CSSc$_2$ (space group R3m) by LDA → lowest optical phonon frequency at Γ (imaginary shown as negative) 12.53 cm⁻¹
Al$_2$GeO$_5$ (space group Pnma) by rigid-ion Morse (force field) → lowest optical phonon frequency at Γ (imaginary shown as negative) 90.64 cm⁻¹
ordered Sc$_{0.5}$Ga$_{0.5}$N (space group R$\bar{3}$m) by PET-OMat-S (machine-learned potential) → lowest optical phonon frequency at Γ (imaginary shown as negative) 119.2 cm⁻¹
TaNb3As2Sb2 (space group Cm) by PET-OMAD-S (machine-learned potential) → lowest optical phonon frequency at Γ (imaginary shown as negative) 89.11 cm⁻¹
GeSi5 (space group P3m1), at 4 GPa by LDA → lowest optical phonon frequency at Γ (imaginary shown as negative) 59.13 cm⁻¹
CdCl$_6$Pb$_2$ (space group P3m1) by rev-vdW-DF2 → lowest optical phonon frequency at Γ (imaginary shown as negative) 19.74 cm⁻¹
NiAs-type AsTi (space group P6$_3$/mmc), +0.8% isotropic strain within the (0001) plane by r²SCAN → lowest optical phonon frequency at Γ (imaginary shown as negative) 189.8 cm⁻¹
Al$_2$As$_2$BP (space group Imm2) by PET-OMAD-S (machine-learned potential) → lowest optical phonon frequency at Γ (imaginary shown as negative) 90.26 cm⁻¹
1T-Li$_2$MnO$_2$ by PBEsol → lowest optical phonon frequency at Γ (imaginary shown as negative) 159.7 cm⁻¹
O$_6$Pb$_2$SnTi (space group Pmm2) by r²SCAN → lowest optical phonon frequency at Γ (imaginary shown as negative) -34.04 cm⁻¹
ordered Sn$_{0.5}$Si$_{0.5}$O$_2$ (space group P2) by rigid-ion Morse (force field) → lowest optical phonon frequency at Γ (imaginary shown as negative) 48.02 cm⁻¹
CsO$_{12}$Os$_4$Rb (space group I$\bar{4}$m2) by PBEsol → lowest optical phonon frequency at Γ (imaginary shown as negative) -70.42 cm⁻¹
KB3C5 (space group Amm2) by SevenNet-l3i5 (machine-learned potential) → lowest optical phonon frequency at Γ (imaginary shown as negative) 70.19 cm⁻¹
ordered Mg$_{0.75}$Cd$_{0.25}$O (space group Pm$\bar{3}$m), +1% isotropic strain within the (110) plane by PBEsol → lowest optical phonon frequency at Γ (imaginary shown as negative) 136.1 cm⁻¹, average high-frequency dielectric constant 3.987, mean long-wavelength refractive index 1.997
osbornite (NTi), +3.6% isotropic strain within the (001) plane by SCAN → lowest optical phonon frequency at Γ (imaginary shown as negative) 431.8 cm⁻¹
InGaPBi (space group R3m) by PBE → lowest optical phonon frequency at Γ (imaginary shown as negative) 40.46 cm⁻¹
KBBF (KBe2BO3F2) (space group R32), -2.25% biaxial strain in the (0001) plane by PBE → lowest optical phonon frequency at Γ (imaginary shown as negative) 60.69 cm⁻¹, average high-frequency dielectric constant 2.150, mean long-wavelength refractive index 1.466, optical birefringence (extraordinary minus ordinary) -0.083; vs expt.: unstrained KBe2BO3F2 (R32): refractive index = 1.479 (single crystal, at 589.3 nm, in the basal plane), size of the birefringence = 0.08 (single crystal, at 200 nm)
NaFeSn2O6 (space group C2/c) by MACE-MPA-0 (machine-learned potential) (remark: not the ground state) → lowest optical phonon frequency at Γ (imaginary shown as negative) 74.31 cm⁻¹
OSn, two-dimensional (2D) nanosheet, ε$_{biax}$ = +4% in plane by PBEsol → lowest optical phonon frequency at Γ (imaginary shown as negative) 102.8 cm⁻¹
La$_2$P$_2$TeZn (space group P$\bar{6}$m2), +1.5% isotropic strain within the (0001) plane by PET-MAD-S 1.6 (machine-learned potential) → lowest optical phonon frequency at Γ (imaginary shown as negative) 31.13 cm⁻¹
Ag$_2$S (space group Cmcm), +2.4% isotropic strain within the (100) plane by PBEsol → lowest optical phonon frequency at Γ (imaginary shown as negative) 28.07 cm⁻¹
In2GaP2Sb (space group P3m1) by PET-MAD-S 1.6 (machine-learned potential) → lowest optical phonon frequency at Γ (imaginary shown as negative) 37.46 cm⁻¹
PtS$_4$Sn (space group C2/m), -1.5% isotropic strain within the (001) plane by PBE+D3(BJ) → lowest optical phonon frequency at Γ (imaginary shown as negative) 94.75 cm⁻¹, average high-frequency dielectric constant 11.56, mean long-wavelength refractive index 3.400
Ge$_4$PbSi$_2$Zr (space group Pm) by SevenNet-l3i5 (machine-learned potential) (remark: doubtful: it relaxed to a cell whose proportions differ from the given one's by over 8%) → lowest optical phonon frequency at Γ (imaginary shown as negative) 28.07 cm⁻¹
AlHf (space group P4/mmm), in the TiAl lattice by PET-MAD-S 1.6 (machine-learned potential) → lowest optical phonon frequency at Γ (imaginary shown as negative) 290.4 cm⁻¹
SSn$_3$Te$_2$ (space group P$\bar{3}$m1), uniaxially strained by +2% along [0001] by SevenNet-0 (machine-learned potential) → lowest optical phonon frequency at Γ (imaginary shown as negative) -64.15 cm⁻¹
B$_5$NP$_4$ (space group R3m) by GFN1-xTB (tight binding) → lowest optical phonon frequency at Γ (imaginary shown as negative) 140.9 cm⁻¹
CdSSeZn (space group R3m), -0.5% isotropic strain within the (0001) plane by PBEsol → lowest optical phonon frequency at Γ (imaginary shown as negative) 45.03 cm⁻¹
In$_2$LuSi (space group P4/mmm) by PET-MAD-S 1.6 (machine-learned potential) → lowest optical phonon frequency at Γ (imaginary shown as negative) -76.98 cm⁻¹
AlGa$_2$In$_3$P$_6$ (space group C2) by PET-OMat-S (machine-learned potential) → lowest optical phonon frequency at Γ (imaginary shown as negative) 73.08 cm⁻¹
MgMn$_2$Te$_3$ (space group P$\bar{3}$m1) by SevenNet-l3i5 (machine-learned potential) → lowest optical phonon frequency at Γ (imaginary shown as negative) 25.90 cm⁻¹
hcp Ti by vdW-DF2 → lowest optical phonon frequency at Γ (imaginary shown as negative) 111.5 cm⁻¹